Calculated properties

Task: estimate the r2SCAN+rVV10 result for the reaction O-H* + Ru(EtCp)2 → O-Ru(EtCp)* + EtCpH (Ru(EtCp)2 = bis(ethylcyclopentadienyl)ruthenium) on (0001) surface of β-Si₃N₄ with 6.0 OH and 6.0 NH groups per square nanometre (supercell area of 1.50 nm²) (remark: not checked against measurements; the slab has a lower form).
Answer: ΔE_rxn (separated reactants → adsorbed products) 0.62 eV, overall energy change of reaction from isolated reactants to isolated products 2.06 eV, reaction energy between isolated reactants and isolated products, surface annealed 1.89 eV and byproduct desorption energy, E_des 1.43 eV

Task: estimate the r2SCAN+rVV10//rev-vdW-DF2 result for the reaction SiH2I2* → SiH2I* + I* on Si-terminated TaSi2(10-12) (remark: not checked against measurements; the surface itself rearranges).
Answer: reaction energy E_rxn, non-interacting separate adsorbates -1.03 eV

Task: estimate the r2SCAN+rVV10 result for the reaction O-H* + CoCp(CO)2 → O-Co(CO)2* + CpH (CoCp(CO)2 = dicarbonyl(cyclopentadienyl)cobalt) on methylated amorphous SiO2 (a model of SiOCH), with 2.8 Si-CH3 and 1.4 OH per nm² (1.45 nm² cell) (remark: not checked against measurements; one patch of a glass that a learned potential made; the slab may have a lower form).
Answer: ΔE_rxn (separated reactants → adsorbed products) 0.80 eV

Task: estimate the r2SCAN + transition-state theory with a kT/h prefactor result for near-interfacial V_O in an amorphous Al₂O₃/InGaZnO₄ bilayer, both layers amorphous (6.4 Å into the amorphous InGaZnO4 from interface 1, total charge 0, reaction: the O vacancy + H2 → 2 H on its cations) (remark: one path at one site in one model; an end point may not be fully relaxed; more than one step, with one saddle converged; the path dips below its end; not checked against measurements).
Answer: log10 kr (s⁻¹, ZPE-corrected, T = 125 °C) 2.4 and log10 kr (s⁻¹, ZPE-corrected, T = 400 °C) 6.9

Task: estimate the transition-state theory on optB88-vdW//r2SCAN+rVV10 result for the reaction [C2H3O2]* + HfCp2Me2 → Me* + [C2H3O2]Hf(C5H5)2Me* (HfCp2Me2 = bis(cyclopentadienyl)dimethylhafnium) at a full inhibitor layer of acetic acid (bound by AcOH → C2H3O2* + ½ H2; 7.4 per nm²), less one molecule per cell, on bare W(110) (1.48 nm² cell, gas at 10 Pa) (remark: not checked against measurements; from a constrained structure, not a true saddle; the final products' energy is unknown; with estimated vibrations).
Answer: log10 of the net rate per site in s⁻¹ at 150 °C, for this reaction in the absence of competing ones -42.9, log10 of the net rate per site in s⁻¹ at 250 °C, for this reaction in the absence of competing ones -35.5 and log10 of the net rate per site in s⁻¹ at 350 °C, for this reaction in the absence of competing ones -30.4

Q: What does ωB97M-V//ωB97X-D3(BJ) give for the electron-attachment-induced fragmentation of vapor-phase SnH(NH₂) into Sn(NH₂)⁻ and neutral H (remark: not checked against measurements)?
A: The minimum energy thermochemically required for the reaction at 0 K is 2.18 eV.

Task: estimate the scalar-relativistic CCSD(T) result for a pair of neutral Mg and Ag atoms in vacuum (ΔE = E_pair − ΣE_atom, lowest electronic state identified) (remark: not checked against measurements).
Answer: interaction potential at an internuclear distance of 1.1 Å 62.72 eV, interaction potential at an internuclear distance of 1.2 Å 39.83 eV, interaction potential at an internuclear distance of 1.3 Å 25.55 eV, interaction potential at an internuclear distance of 1.4 Å 16.53 eV, interaction potential at an internuclear distance of 1.5 Å 10.73 eV and interaction potential at an internuclear distance of 1.6 Å 6.908 eV

Task: estimate the ωB97M-V//ωB97X-D3(BJ) result for the gas-phase dissociation Ta(NtBu)F3⁺ → Ta(NtBu)F2 + F⁺ (remark: not checked against measurements).
Answer: dissociation energy D_0 14.77 eV

Task: estimate the rev-vdW-DF2 result for the elementary step Mo(NH₂)Cl₃* → Mo(HCl)(NH)Cl₂* on β-Mo₂N(001) with Mo/N termination (remark: this method missed its lab check).
Answer: ETS − EIS, with the adsorbed reactant as initial state 2.80 eV

Q: What does PBEsol at r2SCAN's lattice give for Au on a lattice site next to N on a lattice site in diamond cubic elemental silicon (#227) (Cs-symmetric defect, net charge -1)?
A: The average N–Si bond length (3 bonds of the defect N, 64-site supercell, single k-point) is 1.852 angstrom.

Task: estimate the HISS + transition-state theory with r2SCAN prefactors result for an O vacancy in amorphous In-Zn oxide (In:Zn = 2:1) (168-atom sample no. 2) (remark: a learned potential made the glass; not checked against measurements; the highest saddle's energy is only estimated).
Answer: activation energy of the defect's diffusivity at charge +2, 100 to 400 °C 1.32 eV and base-10 logarithm of the diffusivity prefactor D0 in cm²/s in the +2 charge state, 100–400 °C -0.1

Task: estimate the r2SCAN+rVV10 result for the ligand transfer F* + Ga(CH3)3 → CH3* + GaF(CH3)2, which hands CH3 to a top Zn atom (originally bonded to 4 F and 1 O) on fluorinated wurtzite ZnO(10-10), with 11.9 F per nm² (1.34 nm² cell) (remark: the surface is metastable, as it has a lower form).
Answer: interatomic C-Zn distance in the activated complex (bond made by the reaction) 2.01 angstrom, interatomic Ga-F distance in the activated complex (bond made by the reaction) 1.94 angstrom, r(Ga-C) at the TS, bond broken 2.46 angstrom, F-Zn interatomic distance at the saddle point, shorter of two bonds the reaction breaks 1.96 angstrom, r‡(F-Zn), longer of two cleaved bonds 2.40 angstrom and lower bound on the imaginary frequency of the first-order saddle point 34 cm⁻¹

Task: estimate the scalar-relativistic LDA result for a pair of neutral Ca and Cd atoms in vacuum (ΔE = E_pair − ΣE_atom, lowest electronic state identified) (remark: not checked against measurements).
Answer: interaction potential at an internuclear distance of 0.6 Å 972.9 eV, interaction potential at an internuclear distance of 0.7 Å 561.7 eV, interaction potential at an internuclear distance of 0.8 Å 335.0 eV, interaction potential at an internuclear distance of 0.9 Å 209.6 eV, interaction potential at an internuclear distance of 1 Å 136.5 eV and interaction potential at an internuclear distance of 1.1 Å 91.20 eV

Task: estimate the r2SCAN molecular dynamics result for a recoiling Ge atom in SiGe (F-43m) (bonded to 4 Si, 144-atom cell at 0 K, kicked along [1 0.08 0.09], 55° from pointing at a bonded neighbour, on a line that passes 1.4 Å from the Si atom 4.4 Å ahead, one trajectory after a recoil of 20.6 eV).
Answer: displacement of the primary knock-on atom from its lattice site at 5.9 fs 0.43 angstrom, displacement of the primary knock-on atom from its lattice site at 9.05 fs 0.66 angstrom, displacement of the primary knock-on atom from its lattice site at 12.31 fs 0.88 angstrom, displacement of the primary knock-on atom from its lattice site at 17.45 fs 1.21 angstrom, displacement of the primary knock-on atom from its lattice site at 26.65 fs 1.77 angstrom and displacement of the primary knock-on atom from its lattice site at 40.46 fs 2.55 angstrom

Q: What does RPBE + transition-state theory with a kT/h prefactor give for a 2Si+1Ga-backed N dangling-bond trap near Si₃N₄ on polar-face Al₀.₂₅Ga₀.₇₅N (1.1 Å into the amorphous Si3N4 from interface 1, the metal face, (0001), of Al0.25Ga0.75N against Si3N4, total charge 0, reaction: N-H + H′2 → N-H′ + HH′) (remark: one path at one site in one model; an end point may not be fully relaxed; more than one step, with one saddle converged; not checked against measurements)?
A: The log10 kr (s⁻¹, ZPE-corrected, T = 125 °C) is -7.8 and the log10 kr (s⁻¹, ZPE-corrected, T = 400 °C) is 0.9.

Q: What does PBEsol at r2SCAN's lattice give for Si on the C site in 4H-carborundum (4H polytype, charge +1, nearly C3v symmetry) (remark: may depend on the cell's size and k-points)?
A: The mean separation of the defect's silicon atom from 4 neighbouring silicon atoms is 2.181 angstrom.